## MgCp2 adsorbed on bare C54-TiSi2(001), undissociated, 0.64 molecules/nm²
optB88-vdW results
remark: partly dissociated, with a bond stretched by over 18%; the thin slab distorts; the surface is metastable, as it has a lower form
shortest C(adsorbate)-Ti(surface) bond length: 2.42 Å

## CCHCHCHC adsorbate on Al3Ti(110), Al-terminated
rev-vdW-DF2 results
shortest adsorbate-to-substrate C–Ti bond distance: 1.99 Å
shortest adsorbate-to-substrate C–Al bond distance: 2.12 Å
maximum C-C bond length within the adsorbate: 1.46 Å
longest C-H bond length in the adsorbate: 1.10 Å

## HfCp(NMe2)3 adsorbed on bare TiN(111), ending in Ti, undissociated, 0.68 molecules/nm²
r²SCAN+rVV10 results
remark: partly dissociated, with a bond stretched by over 18%; the slab's magnetism is unchecked; the slab's magnetism is probably much exaggerated; at best metastable, as a reacted form is lower in r2SCAN+rVV10
shortest C(adsorbate)-Ti(surface) bond length: 2.05 Å
shortest H(adsorbate)-Ti(surface) bond length: 1.96 Å
maximum adsorption-induced Hf–C bond length change: 1.379 Å
largest Δr(C–C) upon adsorption: 0.127 Å
maximum adsorption-induced C–H bond length change: 0.077 Å

## clean anatase TiO2(101) with adsorbed CH2, undissociated, 0.86 molecules/nm²
r²SCAN+rVV10 results
shortest C(adsorbate)-Ti(surface) bond length: 2.09 Å
shortest C(adsorbate)-O(surface) bond length: 1.39 Å
maximum adsorption-induced C–H bond length change: 0.011 Å

## ZnEt2 adsorbed on bare Ti(0001), coverage 0.84 per nm², intact
rev-vdW-DF2 results
remark: the program warned about an electronic state; at best metastable, as a reacted form is lower in r2SCAN+rVV10
shortest C(adsorbate)-Ti(surface) bond length: 2.08 Å

## CH3CHCH adsorbed on an aluminum-terminated γ-TiAl(110) slab
rev-vdW-DF2 results
shortest adsorbate-to-substrate C–Ti bond distance: 2.18 Å
shortest adsorbate-to-substrate C–Al bond distance: 2.10 Å
shortest adsorbate-to-substrate H–Ti bond distance: 1.89 Å
longest C-H bond length in the adsorbate: 1.16 Å
maximum C-C bond length within the adsorbate: 1.52 Å

## CH3NH on the mixed silicon/titanium-terminated Ti5Si3 (0001) surface
rev-vdW-DF2 results
remark: the program warned about an electronic state
shortest adsorbate-to-substrate C–Ti bond distance: 2.55 Å
shortest adsorbate-to-substrate H–Ti bond distance: 2.06 Å
shortest adsorbate-to-substrate N–Ti bond distance: 2.13 Å
longest C-H bond length in the adsorbate: 1.13 Å
d(C–N) in the adsorbate: 1.48 Å
d(N–H) in the adsorbate: 1.04 Å

## chd adsorbed on Si-terminated TiSi(210) (axes b < c < a), chd: 1,3-cyclohexadiene
rev-vdW-DF2 results
shortest adsorbate-to-substrate C–Ti bond distance: 2.33 Å
shortest adsorbate-to-substrate C–Si bond distance: 1.96 Å
maximum C-C bond length within the adsorbate: 1.53 Å